1. Cr3 V5 (110) surface [P4/mmm], 10.2 Å thick layer: r2SCAN+rVV10 (remark: doubtful: it includes the strain energy of another functional's geometry) surface energy 3.25 J/m²
2. Al4 Mo1 (100) surface [I4/m], 6.5 Å thick layer: DFT-r2SCAN surface energy 1.99 J/m²
3. corundum-type Ti2O3 (11-20) surface [R-3c], 5.0 Å thick layer: DFT-PBEsol surface energy 1.41 J/m²
4. Hf1 N1 Ti1 (11-20) surface [P3m1], 9.3 Å thick layer: HSEsol (remark: doubtful: it includes the strain energy of another functional's geometry) surface energy 2.51 J/m²
5. CdAs2 [P41212], (001) surface, 20.6 Å film: HISS (remark: doubtful: it includes the strain energy of another functional's geometry) surface energy 0.36 J/m²
6. Ca2 Sr1 Te3 (001) surface [Immm], 6.8 Å thick layer: DFT-HSE06 surface energy 0.73 J/m²
7. Cu1 Ga1 Zn3 (010) surface [Cmcm], 5.7 Å thick layer: PET-MAD-S 1.6 (machine-learned potential) surface energy 0.97 J/m²
8. Co5 Se8 (001) surface [F-43m], 9.7 Å thick layer: SevenNet-l3i5 (machine-learned potential) surface energy 0.30 J/m²
9. Al1 Si1 Sr1 Zn2 (100) surface [I4mm], 10.6 Å thick layer: DFT (LDA) (remark: doubtful: it includes the strain energy of another functional's geometry) surface energy 1.08 J/m²
10. Ag3 F2 S1 (010) surface [Immm], 7.3 Å thick layer: DFT-r2SCAN surface energy 0.42 J/m²
11. Br2 K4 O1 (100) surface [I4/mmm], 7.7 Å thick layer: DFT-r2SCAN surface energy 0.22 J/m²
12. Mg3YSc3 [P63/m], (0001) surface, 13.1 Å film: r2SCAN+D3(BJ)-ATM surface energy 1.19 J/m²